Computed values

## Ca3Mg11 (Immm, #71)
r2SCAN results
D(EF): 0.57 per eV per atom

## Mg12Nd (I4/mmm, #139)
r2SCAN results
ħω_p: 4.27 eV
rms Fermi velocity ⟨v_F²⟩^(1/2): 7.02 ×10⁵ m/s
ρ·λ: 20.4 ×10⁻¹⁶ Ω m²
minimum plasma energy ħω_p: 3.58 eV
plasma frequency along the direction where it is highest: 5.40 eV
ρλ product along the best axis: 13.8 ×10⁻¹⁶ Ω m²

## AgBr6K (P-1, #2)
r2SCAN+rVV10 shifted to the HSE06 gap results
calculated optical absorption onset relative to Eg: 0.08 eV
optical absorption edge at 10 μm⁻¹ (direct transitions only): 2.59 eV
direct optical absorption coefficient α at λ = 589 nm: 1.0 per μm
ideal PCE at 0.5 μm absorber thickness (direct transitions only): 19.2 %

## AlSn2Sr (P2_1/m, #11)
r2SCAN results
unsigned quadrupole coupling constant (QCC) of Al: 4.70 MHz
frequency of the uppermost Al NQR line: 1.33 MHz

## FeMoTaV (F-43m, #216)
r2SCAN results
450 nm reflectance: 58 %
550 nm reflectance: 57 %
633 nm reflectance: 60 %
650 nm reflectance: 61 %

## Hf3Pt4Zn2 (C2/m, #12)
r2SCAN results
ħω_p (intraband, unscreened): 3.28 eV
minimum principal-axis bare plasma energy ħω_p,min: 2.81 eV
energy of the lowest-lying plasmon: 13.53 eV
LSPR quality factor −ε′/ε″ (λ = 633 nm): 0.09
solar absorptance of an opaque sample: 45 %
luminous transmittance of a 10 nm thick film: 31 %

## Sc2HfIr2 (P-3m1)
r2SCAN results
450 nm reflectance: 51 %
550 nm reflectance: 53 %
633 nm reflectance: 50 %
650 nm reflectance: 49 %

## PaS3Tl (R-3, #148)
r2SCAN+rVV10 results
ΔHf: -1.4 eV atom⁻¹